zinc telluride, palladium-for-zinc substitution (PdZn), 1 in every 16 substituted / LDA (remark: doubtful: the moment doesn't fit the electron count, so bands are partly filled on this k-mesh) / net spin moment of the cell: 0.879 μB / largest spin moment on one atom: 0.287 μB
orthorhombic ordered Mg0.5Cd0.25Zn0.25O [Cmmm] / HSE06 / calculated band gap: 2.39 eV
cubic NaCaP [F-43m], (110) face, 4.7 Å thick film / r2SCAN+D3(BJ) / electron affinity: 2.20 eV
monoclinic Co2Pt2Ni3 [C2/m], (100) face, 4.0 Å thick film / HSE06 (remark: doubtful: it includes the strain energy of another functional's geometry) / surface energy: 1.80 J/m2
trigonal IrCoPbO6 [P312] / LDA / density of states within about 0.4 eV of the Fermi level: 0.682 states/eV per atom
monoclinic CoFCl [P2_1/m], nanosheet, 1-layer-thick film / r2SCAN / net magnetic moment: 1.00 μB/atom
orthorhombic CaPdBi [Pnma], (100) face, 11.1 Å thick film / r2SCAN / mean distance to the nearest neighbour: 2.836 Å / distance between the film's outermost nuclei: 11.16 Å / shortest distance between two atoms: 2.719 Å
LaPdAgSn2 [P4/nmm], (100) surface, 6.8 Å film / rMS-RPBEl / density of states within about 0.2 eV of the Fermi level: 0.766 states/eV per atom
monoclinic gallium monochloride [C2/m], nanosheet, 2-layer stack / rVV10 / mean electron effective mass: 0.04 m_e
cubic spinel zinc gallate, selenium-for-zinc substitution (SeZn), 1 in every 4 substituted / DD-RSH-CAM / calculated widest gap near the Fermi level: 3.372 eV / calculated gap between filled and empty levels: 3.372 eV
monoclinic PtPdSi2 [P2_1/m], aluminum-for-silicon substitution (AlSi) (site 1 of 2), ε_biaxial = -2%, strain plane (100) in the ordered-cell basis, Al doping level 25% / PBEsol / density of states within about 0.4 eV of the Fermi level: 0.218 states/eV per atom
tetragonal Fe2NiAs [I-4], (100) face, 9.1 Å thick film / PBEsol / mean distance to the nearest neighbour: 2.327 Å / distance between the film's outermost nuclei: 9.344 Å / shortest distance between two atoms: 2.251 Å
monoclinic Ag2CdSnSe4 [Pm], neutral cadmium-on-tin antisite defect (CdSn), 32-atom supercell, referenced to the pure elements / MS-PBEl (remark: doubtful: it includes the strain energy of another functional's geometry) / formation energy: 0.10 eV
Pt2AuSn4, (0001) film, about 9 Å thick (on the ordered crystal's own axes), with Si for the outermost Sn / r2SCAN / work function: 4.83 eV
In7GaP6Sb2 [Cm] / HSE06 / calculated widest gap near the Fermi level: 0.962 eV / calculated gap between filled and empty levels: 0.962 eV
trigonal ordered In1.5Al1.5NAs2 [P3m1], germanium-for-arsenic substitution (GeAs) (site 3 of 4), 1 in every 12 substituted / r2SCAN+SOC (remark: doubtful: it includes the strain energy of another functional's geometry) / substitution energy: 2.08 eV
rhombohedral Ca4RhAu3 [R-3m], (10-10) face, 5.7 Å thick film / HSE06 / calculated band gap: 0.00 eV
orthorhombic Sc6Ag5Cu [Immm], neutral missing scandium atom (VSc) (next to 6 Ag, 2 Cu and 6 Sc), 24-atom supercell / PBEsol / density of states within about 0.4 eV of the Fermi level: 0.906 states/eV per atom
cubic Zn6GeO8 [Fm-3m] / SCAN+rVV10 / calculated band gap: 1.85 eV
hexagonal BaIrGa2 [P6_3/mmc], neutral missing barium atom (VBa), 32-atom supercell, referenced to the pure elements / optB88-vdW (remark: doubtful: it includes the strain energy of another functional's geometry) / formation energy: 2.61 eV
TiTa2V3C3 [P3m1] / HSE06 / formation energy: -0.66 eV/atom
rhombohedral Sc4Ag2CuAl [R-3m], neutral copper-on-aluminum antisite defect (CuAl), 32-atom supercell / PBEsol / density of states within about 0.4 eV of the Fermi level: 0.915 states/eV per atom
tetragonal Sc3PdO [I4/mcm], (100) face, 9.0 Å thick film / SevenNet-l3i5 (machine-learned potential) / surface energy: 0.89 J/m2
GeSi7C7Sn [P3m1], In substituting for Si (site 4 of 7), 1 in 21 / r2SCAN / substitution energy: -0.03 eV
epsilon-Ag3Sn, (100) face, 7.2 Å thick film / PBEsol / surface energy: 0.80 J/m2
orthorhombic Cd2HgS3 [Cmc2_1] / N12-SX / calculated smallest direct gap: 1.631 eV
cubic perovskite cesium cadmium chloride, neutral missing chlorine atom (VCl), 35-atom supercell / r2SCAN / mean outward shift of the defect site's first shell of neighbours: 0.147 Å / largest shift of a host atom: 0.260 Å
orthorhombic Mg4TiIn [Amm2] / SevenNet-l3i5 (machine-learned potential) / formation energy: 0.08 eV/atom
La3CSb [Pm-3m] / r2SCAN / density of states within about 0.4 eV of the Fermi level: 0.678 states/eV per atom
CsCaHF2 [P4/mmm], Rb substituting for Cs, 1 in 8 / HSE06 / substitution energy: 0.04 eV
monoclinic ordered In0.25Al0.75P0.75As0.25 [Cm], (010) face, 9.9 Å thick film / HSE06 / calculated band gap: 1.69 eV
orthorhombic AgHS [Ama2] / PBEsol (remark: doubtful: it relaxed to a cell whose proportions differ from the given one's by over 8%) / calculated smallest direct gap: 1.039 eV